DFT results

- Al2LuLaO6 (R32), uniaxial [0001] strain of +2%: DFT (PBEsol) mean transverse strain -0.353 %
- HfZrS4 (P-3m1), -0.8% uniaxial strain along [1-100]: PBE+D3(BJ) mean transverse strain 0.140 %
- RhCuAl4 (I422), +2% uniaxial strain along [001]: DFT (PBEsol) mean transverse strain -0.535 %
- Al3PAsSb (P3m1), uniaxial [11-20] strain of +1%: DFT (PBE) mean transverse strain -0.239 %
- wurtzite gallium antimonide, uniaxial [11-20] strain of +2.4%: DFT (PBEsol) mean transverse strain -0.564 %
- VTi3O6 (R3), uniaxial [11-20] strain of +2.25%: DFT (PBEsol) mean transverse strain -0.782 %
- InGa7Se7S (P3m1), +1% uniaxial strain along [11-20]: PBE+D3(BJ) mean transverse strain -0.232 %
- Fe2LaSrO6 (P4/mmm), uniaxial [001] strain of +1%: DFT (PBEsol) mean transverse strain -0.271 %
- WMoGe2Si2 (P4mm), +1% uniaxial strain along [110]: DFT (PBE) mean transverse strain -0.142 %
- Ge3Sn2C3 (P3m1), uniaxial [0001] strain of +2.4%: rev-vdW-DF2 mean transverse strain -0.047 %
- GaSc4YN6 (P4mm), uniaxial [001] strain of +2%: DFT (PBEsol) mean transverse strain -0.480 %
- CdPbSeTe (R3m), uniaxial [11-20] strain of +3%: DFT (r2SCAN) mean transverse strain -0.975 %
- InGaO3 (R-3), +0.5% uniaxial strain along [1-100]: DFT (PBEsol) mean transverse strain -0.179 %
- CdHgS2 (P3m1), +1% uniaxial strain along [0001]: DFT (PBEsol) mean transverse strain -0.321 %
- ordered Hg0.5Zn0.5S (P3m1), uniaxial [0001] strain of -0.8%: DFT (PBE) mean transverse strain 0.248 %
- ordered Sn0.25Ge0.75 (P-4m2), uniaxial [110] strain of +1%: DFT (PBEsol) mean transverse strain -0.292 %
- PbTiO3 (R3m), +1% uniaxial strain along [0001]: DFT (PBEsol) mean transverse strain -0.162 %
- SnPbSeTe (P4/mmm), uniaxial [110] strain of -1%: DFT (LDA) mean transverse strain 0.039 %
- In7P5As2 (R3m), uniaxial [0001] strain of -1.2%: DFT (PBEsol) mean transverse strain 0.288 %
- Na2PF (P3), uniaxial [0001] strain of +0.75%: DFT (PBEsol) mean transverse strain -0.302 %
- Ni3Pd3CoMn (P-4m2), uniaxial [001] strain of -2%: DFT (PBEsol) mean transverse strain 0.786 %
- ordered In0.125Ga0.625Sc0.25N (P-42m), uniaxial [001] strain of +1%: DFT (PBEsol) mean transverse strain -0.388 %
- AlGa2N3 (P3m1), uniaxial [11-20] strain of -2.4%: DFT (LDA) mean transverse strain 0.585 %
- MoNbCN (P3m1), uniaxial [1-100] strain of +2%: DFT (PBEsol) mean transverse strain -0.539 %
- FePdNi2 (R3m), -3% uniaxial strain along [0001]: DFT (r2SCAN) mean transverse strain 0.927 %
- NbTaTiC3 (I4mm), uniaxial [110] strain of +0.5%: DFT (r2SCAN) mean transverse strain -0.079 %
- MgCd3O4 (P3m1), -0.5% uniaxial strain along [0001]: DFT (LDA) mean transverse strain 0.226 %
- ordered Hf0.5Ti0.5N (P4/mmm), uniaxial [110] strain of +0.8%: DFT (PBEsol) mean transverse strain -0.113 %
- Mo6CaS8 (R-3), -1.6% uniaxial strain along [0001]: DFT (PBEsol) mean transverse strain 0.623 %
- ordered GeTe0.25Se0.75 (R3m), uniaxial [0001] strain of +3.6%: DFT (PBEsol) mean transverse strain -0.697 %
- Bi2O2Se (I4/mmm), -1.5% uniaxial strain along [001]: DFT (PBE) mean transverse strain 0.278 %
- ordered AlSe0.75S0.25 (P3m1), uniaxial [11-20] strain of -0.5%: PBE+D3(BJ) mean transverse strain 0.111 %